First-principles data

DFT (r2SCAN) gives Ru (Fm-3m) (relaxed [111] tensile loading at a fixed hydrostatic pressure of 4 GPa, with the pressurized crystal as the stress and strain reference) (remark: past the first instability in r2SCAN) a Cauchy stress at 5% tensile strain of 27.3 GPa, a Cauchy stress at 7.5% tensile strain of 37.4 GPa, a Cauchy stress at 10% tensile strain of 45.1 GPa, a Cauchy stress at 12.5% tensile strain of 50.4 GPa, a Cauchy stress at 15% tensile strain of 53.6 GPa and a Cauchy stress at 17.5% tensile strain of 55.1 GPa.
DFT (r2SCAN) predicts that ScN (Fm-3m) (under uniaxial tension along [111], all other stress components relaxed) (remark: past the first instability in r2SCAN) has a Cauchy stress at 40% tensile strain of 92.7 GPa, a Cauchy stress at 42.5% tensile strain of 91.2 GPa and a Cauchy stress at 45% tensile strain of 90.0 GPa.
DFT (r2SCAN) gives AlNi (Pm-3m) (under uniaxial tension along [221], all other stress components relaxed) (remark: past the first instability in r2SCAN) a Cauchy stress at 10% tensile strain of 19.7 GPa, a Cauchy stress at 12.5% tensile strain of 22.3 GPa, a Cauchy stress at 15% tensile strain of 24.0 GPa, a Cauchy stress at 17.5% tensile strain of 24.9 GPa, a Cauchy stress at 20% tensile strain of 25.2 GPa and a Cauchy stress at 22.5% tensile strain of 25.0 GPa.
DFT (r2SCAN) gives BAs (F-43m) (relaxed [100] tensile loading at a fixed hydrostatic pressure of 8 GPa, with the pressurized crystal as the stress and strain reference) a Cauchy stress at 15% tensile strain of 41.0 GPa, a Cauchy stress at 17.5% tensile strain of 46.6 GPa, a Cauchy stress at 20% tensile strain of 51.6 GPa, a Cauchy stress at 22.5% tensile strain of 56.0 GPa, a Cauchy stress at 25% tensile strain of 59.1 GPa and a Cauchy stress at 27.5% tensile strain of 61.2 GPa.
DFT (r2SCAN) predicts that GaSb (F-43m) (under a constant hydrostatic pressure of 4 GPa, in tension along [111], other stresses relaxed, stress and strain counted from the hydrostatic state) has a Cauchy stress at 1% tensile strain of 1.19 GPa, a Cauchy stress at 2.5% tensile strain of 2.84 GPa, a Cauchy stress at 5% tensile strain of 5.60 GPa, a Cauchy stress at 7.5% tensile strain of 8.12 GPa, a Cauchy stress at 10% tensile strain of 10.3 GPa and a Cauchy stress at 12.5% tensile strain of 12.1 GPa.
DFT (r2SCAN) gives SrF2 (Fm-3m) (C1 (fluorite) structure, fully relaxed tensile deformation in the [100] direction) a Cauchy stress at 1% tensile strain of 1.01 GPa, a Cauchy stress at 2.5% tensile strain of 2.51 GPa, a Cauchy stress at 5% tensile strain of 5.01 GPa, a Cauchy stress at 7.5% tensile strain of 7.53 GPa, a Cauchy stress at 10% tensile strain of 10.0 GPa and a Cauchy stress at 12.5% tensile strain of 12.6 GPa.
DFT (PBEsol) gives TaC (Fm-3m) (under uniaxial tension along [111], all other stress components relaxed) a Cauchy stress at 1% tensile strain of 4.66 GPa, a Cauchy stress at 2.5% tensile strain of 11.6 GPa, a Cauchy stress at 5% tensile strain of 22.7 GPa, a Cauchy stress at 7.5% tensile strain of 32.8 GPa and a Cauchy stress at 10% tensile strain of 42.2 GPa.
DFT (PBEsol) predicts that Co (P63/mmc) (in tension along [2-1-13], other stresses relaxed) (remark: past the first instability in PBEsol) has a Cauchy stress at 8.8% tensile strain of 19.1 GPa, a Cauchy stress at 10% tensile strain of 20.1 GPa, a Cauchy stress at 10.6% tensile strain of 20.1 GPa, a Cauchy stress at 11.2% tensile strain of 20.1 GPa, a Cauchy stress at 11.9% tensile strain of 19.7 GPa and a Cauchy stress at 12.5% tensile strain of 18.5 GPa.
RPBE predicts that NiGe (Pnma) (MnP-type phase, cell edges b < a < c, stretched along [001] with zero transverse and shear stresses) has a Cauchy stress at 10.6% tensile strain of 6.45 GPa, a Cauchy stress at 11.2% tensile strain of 1.54 GPa and a Cauchy stress at 12.5% tensile strain of 2.26 GPa.
DFT (r2SCAN) predicts that an ordered alloy with Ag substituting for 1 of 16 Cu atoms in Cu (Fm-3m) (charge-neutral Cu15Ag supercell (Im-3m) under uniaxial tensile stress along [110]) has a Cauchy stress at 8.8% tensile strain of 4.54 GPa and a Cauchy stress at 10% tensile strain of 4.04 GPa.
DFT (r2SCAN) predicts that HfC (Fm-3m) (under uniaxial tension along [110], all other stress components relaxed) (remark: past the first instability in r2SCAN) has a Cauchy stress at 17.5% tensile strain of 52.4 GPa, a Cauchy stress at 20% tensile strain of 55.6 GPa, a Cauchy stress at 22.5% tensile strain of 58.0 GPa, a Cauchy stress at 25% tensile strain of 59.5 GPa, a Cauchy stress at 27.5% tensile strain of 60.2 GPa and a Cauchy stress at 30% tensile strain of 60.2 GPa.
DFT (PBEsol) gives AlN (F-43m) (under uniaxial tension along [111], all other stress components relaxed) a Cauchy stress at 15% tensile strain of 41.6 GPa, a Cauchy stress at 16.2% tensile strain of 41.2 GPa and a Cauchy stress at 17.5% tensile strain of 40.0 GPa.